Computed values

reaction Al(CH3CH(CH2)CH3)(MeCp)* → Al(MeCp)* + CH3CH(CH2)CH3* on Al/Sc-terminated Al3Sc(111) / harmonic transition-state theory on r2SCAN+rVV10//rev-vdW-DF2 (remark: the same calculation in rev-vdW-DF2 missed its lab check on barriers) / lg(k<sub>fwd</sub>/s⁻¹) at 200 °C: 5.3 / lg(k<sub>fwd</sub>/s⁻¹) at 300 °C: 6.6 / lg(k<sub>fwd</sub>/s⁻¹) at 400 °C: 7.5 / common logarithm of the rate constant of the back reaction in s⁻¹ per site, at 300 °C and unit coverages: 3.6
N(CH<sub>3</sub>)<sub>2</sub>* ⟶ CH<sub>3</sub>NCH<sub>2</sub>* + H* at the Ni-terminated (100) facet of δ-phase Ni<sub>2</sub>Si (lattice constants b < a < c) / rev-vdW-DF2 (remark: this method missed its lab check) / activation energy (E<sub>a</sub>) relative to the adsorbed reactant state: 0.81 eV
dissociative attachment process e + SO<sub>2</sub>Cl<sub>2</sub> → O⁻ + SOCl<sub>2</sub> in the gas phase / ωB97M-V//ωB97X-D3(BJ) (remark: not checked against measurements) / reaction threshold energy from thermochemistry at 0 K: 2.49 eV
polar orthorhombic (Pca21) HfO2 with Ga on 18.8% of the cation sites and compensating vacancies on 4.69% of the O sites, stress-free, one quasi-random Hf26Ga6O61 cell, uniform polarization reversal with oxygen crossing the cation planes, through Pbcm / r2SCAN+rVV10 (remark: not checked against measurements) / ferroelectric switching barrier: 169.2 meV per formula unit / ΔE(reversed − initial), same dopant site occupancy: 6.7 meV per formula unit / P<sub>sp</sub> (half the switching charge along c): 83.2 μC/cm2
gaseous GaClI, name: chloroiodogallium / ωB97X-D3(BJ) / ω_1 (harmonic, 3 modes in ascending order): 90 cm^-1 / ω_2 (harmonic, 3 modes in ascending order): 243 cm^-1 / ω_3 (harmonic, 3 modes in ascending order): 410 cm^-1
bare RuAl(110), surface Al atom (bonded to 6 Ru and 3 Al, and to Cl of the adsorbate; level with the adsorbate-free surface's top heavy atom) beside reacted SiCl4 (split into Cl2Si (on Ru) and 2 × Cl (on Al and Ru)), coverage 1.00 per nm² / RPBE ΔSCF on r2SCAN+rVV10 geometries (remark: its lab check passed, but had no case like this; other products may be lower) / aluminum 2p3/2 core-electron binding energy shift (ΔCEBE) from the same level in the substrate: 0.72 eV
rhombohedral BaTiO<sub>3</sub>, substitutional C impurity at the Ba site (CBa) / DD-RSH-CAM (remark: not converged with the cell's size) / trap level E<sub>t</sub> − E<sub>v</sub> (+/2+): 3.75 eV / trap depth E<sub>c</sub> − E<sub>t</sub> (+/2+): 1.55 eV / trap level E<sub>t</sub> − E<sub>v</sub> (0/+): 4.92 eV / trap depth E<sub>c</sub> − E<sub>t</sub> (0/+): 0.38 eV
Au (No. 225), substitutional W atom (WAu) / RPBE + defect scattering theory (remark: it's magnetic in only some functionals) / dρ_0/dc (c → 0): 16.9 μΩ cm per at.%
vacant O site near the interface of SiO<sub>2</sub> on Si<sub>3</sub>N<sub>4</sub>, interface 2, depth 0.4 Å into a-Si<sub>3</sub>N<sub>4</sub>, 2 silicon neighbors / TASK (remark: one site in one model; a metastable level in HSE06; the glass itself may hold the carrier; the same calculation in HSE06 missed its lab check) / thermodynamic transition level ε(+2/+1) relative to the valence band maximum of amorphous Si<sub>3</sub>N<sub>4</sub>: 0.50 eV
ZrAu<sub>3</sub> (No. 59), with b the longer of the a and b axes / r2SCAN meta-GGA (remark: not checked against measurements) / open Fermi surface sheets as a percentage of total Fermi surface area: 95 % / closed electron pocket share of the Fermi surface area: 5 %
Ti_3 cluster on a 1T-HfS<sub>2</sub> monolayer, lowest total energy among the structures sampled, no cluster-surface reaction / rev-vdW-DF2 (remark: the same calculation in r2SCAN+rVV10 missed its lab check) / energy gain per atom on clustering of isolated adatoms (positive if clustering is favorable): -0.02 eV / single-atom removal energy, referenced to an isolated adatom on the surface: 0.05 eV / formation energy per atom relative to the bulk metal: 0.72 eV / E<sub>b</sub> = (E<sub>slab</sub> + n E<sub>atom</sub> − E<sub>cluster</sub>/slab)/n: 4.66 eV
gas-phase EI fragmentation pathway SnH<sub>3</sub>Br + e⁻ → SnH<sub>2</sub>Br + H⁺ + 2e⁻ / CCSD(T)//ωB97X-D3(BJ) (remark: not checked against measurements) / reaction threshold energy from thermochemistry at 0 K: 16.75 eV
structurally rearranged OH-functionalized amorphous SiO<sub>2</sub> that has adsorbed 4.1 HCl molecules per square nanometer, reaction HCl(g) → HCl(surface, split or whole), surface unit cell of 1.45 nm² / rev-vdW-DF2//r2SCAN+rVV10 (remark: not checked against measurements; a rebuilt layer, which a real surface needn't reach; one patch of a glass that a learned potential made) / average reaction energy from zero to this coverage: -0.47 eV / average ΔE of reaction over the coverage range from 2.8 per nm² to the present coverage: -0.38 eV
gas-phase dissociative electron attachment e⁻ + Hf(NMe2)(OMe) → Hf(OMe) + NMe2⁻ / PBE0-D3(BJ)//ωB97X-D3(BJ) (remark: not checked against measurements) / reaction threshold energy from thermochemistry at 0 K: 3.36 eV
Zr<sub>5</sub>SiSb<sub>3</sub> (No. 193), r2SCAN-relaxed structure / LAK + Boltzmann transport with a constant relaxation time (remark: the same calculation in r2SCAN missed its lab check on Hall coefficients for a constant mean free path) / ordinary R<sub>H</sub> at 295 K (H ∥ a, low-field limit, negative if electron-like): -29.5 ×10⁻¹⁰ m³/C / low-field ordinary R<sub>H</sub> (295 K, H ∥ c): -12.8 ×10⁻¹⁰ m³/C / ordinary Hall coefficient R<sub>0</sub> in the weak-field limit at 295 K, averaged over directions (negative for electron-like carriers): -23.9 ×10⁻¹⁰ m³/C
TiSi<sub>2</sub> (No. 70), diffusion of interstitial Cl, at rest Cl takes a site of Si and pushes that atom out, with a the shortest axis and c the longest, at the highest saddle for diffusion within the (010) plane, Cl next to 6 Si and 2 Ti, host Si displaced off the lattice sites / r2SCAN meta-GGA / net Bader charge of chlorine: -1.05 e / chlorine atomic volume V from Bader partitioning: 15.9 Å³
Si, Ta interstitial (Ta<sub>i</sub>), S = 1/2 center, net charge 0, symmetry ~C3v / DD-PBE0 on HSE06 geometries (remark: sensitive to the k-mesh) / total spin population on the Si atoms: 0.71 electrons / total spin population on the Ta atoms: 0.29 electrons
gas-phase reaction cyclo[CH(SiH3)CHCHCHCH] → cyclo[C(SiH3)CHCHCHCH] + H / ωB97M(2)//PBE0-D3(BJ) (remark: not checked against measurements) / molar reaction enthalpy at 298 K: 353.7 kJ mol⁻¹
P–Co pair (neutral atoms, isolated), lowest-energy state found, μ > 0 for Co(δ+) polarity / scalar-relativistic r2SCAN / net electric dipole at a pair distance of 0.2 Å: -5.52 D / net electric dipole at a pair distance of 0.25 Å: -4.30 D / net electric dipole at a pair distance of 0.3 Å: -4.22 D / net electric dipole at a pair distance of 0.35 Å: -3.80 D / net electric dipole at a pair distance of 0.4 Å: -0.84 D / net electric dipole at a pair distance of 0.45 Å: 1.36 D
B1-phase GaN with Mg occupying 25% and Si occupying 25% of cation sites, stress-free, Ga<sub>24</sub>Mg<sub>12</sub>Si<sub>12</sub>N<sub>48</sub> SQS supercell, one configuration / r2SCAN meta-GGA (remark: not checked against measurements) / cell length a: 4.176 Å
P–V pair (neutral atoms, isolated), lowest state found, E(AB) − E(A) − E(B) / scalar-relativistic CCSD(T) (remark: not checked against measurements) / two-body interaction energy at 1.8 Å separation: -1.399 eV / two-body interaction energy at 2 Å separation: -2.335 eV
bare W(110), reaction [C3H9O3Si]* + HfCl4 → Cl* + [C3H9O3Si]HfCl3* at a full inhibitor layer of trimethoxy(phenyl)silane (bound by SiPh(OMe)3 → SiC9H13O3* + ½ H2; 1.3 per nm²), 1.48 nm² cell, gas at 10 Pa / transition-state theory on r2SCAN+rVV10 (remark: not checked against measurements; a lower path may exist; from a constrained structure, not a true saddle; the top may be a constrained point on the way into the layer; with estimated vibrations) / log10(A / s⁻¹) for the reaction from the adsorbed state at 250 °C: 13.5 / common logarithm of the forward reaction rate coefficient (per second, from the adsorbed state) at 250 °C: 5.7
reaction AlCl2(SH)(g) + e⁻ → AlCl(SH)⁺(g) + Cl(g) + 2e⁻ / r2SCAN-D4//ωB97X-D3(BJ) (remark: not checked against measurements) / reaction threshold energy from thermochemistry at 0 K: 12.50 eV
atomic Cl adsorbed on Ni/Si-terminated NiSi(010) (axes b < a < c) / r2SCAN+rVV10//rev-vdW-DF2 (remark: the same calculation in rev-vdW-DF2 missed its lab check on binding energies) / adsorption Gibbs free energy ΔG<sub>ads</sub>(T, p) at T = 200 °C and p = 10 Pa, harmonic approximation: -2.79 eV / adsorption Gibbs free energy ΔG<sub>ads</sub>(T, p) at T = 300 °C and p = 10 Pa, harmonic approximation: -2.59 eV / adsorption Gibbs free energy ΔG<sub>ads</sub>(T, p) at T = 400 °C and p = 10 Pa, harmonic approximation: -2.39 eV
gas-phase ReOCl fragmenting into ReCl and atomic oxygen / B2GP-PLYP-D3(BJ)//ωB97X-D3(BJ) (remark: not checked against measurements; a ground state's spin is unsure) / energy required to break the bond at T = 0 K: 6.83 eV
gas-phase reaction Cu(dmp)2 → Cu(dmp) + dmp, dmp: 3-dimethylaminopropyl / PBE0-D3(BJ) / Cu-L bond length in the reactant (L = leaving ligand, bound through C): 1.993 Å / Cu-L bond length in the reactant (L = leaving ligand, bound through N): 2.198 Å / total Mayer-Wiberg bond order to the leaving ligand: 0.68 / q<sub>Bader</sub>(leaving ligand) in the reactant: -0.39 e / vertical bond dissociation energy, electronic energy only: 284 kJ mol⁻¹
a-HfO<sub>2</sub> with a surface OH coverage of 6.7 per nm², reaction O-H* + AlMe3 → O-AlMe2* + CH4 (AlMe3 = trimethylaluminium), A = 1.19 nm², P = 10 Pa / transition-state theory on ωB97M-V//r2SCAN+rVV10 (remark: r2SCAN+rVV10 missed its lab check on sticking probabilities; one patch of a glass that a learned potential made) / Arrhenius activation energy of the reaction from the adsorbed state at 250 °C: 0.52 eV / common logarithm of the forward reaction rate coefficient (per second, from the adsorbed state) at 250 °C: 8.1 / log10 of the backward rate constant (s⁻¹) at 250 °C: -8.9 / log10 of the reaction probability at 250 °C: 0.0
hydroxylated ZrO<sub>2</sub>(-111) in the monoclinic phase, with 4.5 bridging OH/nm², reaction [C4H10O3P]H* + Ru(EtCp)2 → [C4H10O3P]Ru(EtCp)* + EtCpH (Ru(EtCp)2 = bis(ethylcyclopentadienyl)ruthenium) at a full inhibitor layer of butylphosphonic acid (bound by BuPO3H2 + OH* → PC4H10O3* + H2O; 4.5 per nm²), less one molecule per cell,, A = 1.33 nm², P = 10 Pa / transition-state theory on optB88-vdW//r2SCAN+rVV10 (remark: not checked against measurements; from a constrained structure, not a true saddle; the reference layer relaxed to a lower form; with estimated vibrations) / log10 of the net turnover frequency in s⁻¹ at 150 °C, neglecting competing reactions: -20.9 / log10 of the net turnover frequency in s⁻¹ at 250 °C, neglecting competing reactions: -17.0 / log10 of the net turnover frequency in s⁻¹ at 350 °C, neglecting competing reactions: -14.6
m-HfO<sub>2</sub>(010) between two W(110) contacts (5.6 extra O/nm²), W atom (bonded to 1 O at 2.05 Å and 10 W at 2.64 to 3.14 Å; in the electrode's outer plane) in a stack / r2SCAN meta-GGA (remark: one small model of the interface) / net atomic charge of W from Bader analysis of the ground state: 0.30 e
tetragonal (P42/nmc) HfO2 with Y on 12.5% of the cation sites and compensating vacancies on 3.12% of the O sites, stress-free, one quasi-random Hf28Y4O62 cell / HSE06 on r2SCAN+rVV10 geometries (remark: not checked against measurements; the tetragonal cell is distorted, and is tetragonal only on average) / calculated electronic band gap (counting any defect levels): 6.02 eV
non-crystalline Si<sub>3</sub>N<sub>4</sub> with 4.3 surface NH<sub>2</sub> and 4.3 surface NH per square nanometer, reaction [C2H3O2]* + HfCl4 → Cl* + [C2H3O2]HfCl3 at a full inhibitor layer of acetic acid (bound by AcOH + NH2* → C2H3O2* + NH3; 4.3 per nm²), A = 1.16 nm², P = 10 Pa / transition-state theory on HSE06-D3(BJ)//r2SCAN+rVV10 (remark: not checked against measurements; its edge-sharing tetrahedra may be unusually reactive; one patch of a glass that a learned potential made; the slab has a lower form; with estimated vibrations) / log10 of the net turnover frequency in s⁻¹ at 150 °C, neglecting competing reactions: -22.0 / log10 of the net turnover frequency in s⁻¹ at 250 °C, neglecting competing reactions: -15.3 / log10 of the net turnover frequency in s⁻¹ at 350 °C, neglecting competing reactions: -10.8
wurtzite GaN alloyed with Lu at 16.7% of the cation sites, (0001) film, equibiaxial strain -3%, one SQS realization, cell contents Ga<sub>40</sub>Lu<sub>8</sub>N<sub>48</sub> / DFT (PBEsol) (remark: the same calculation in HSE06 missed its lab check) / calculated electronic band gap (counting any defect levels): 2.11 eV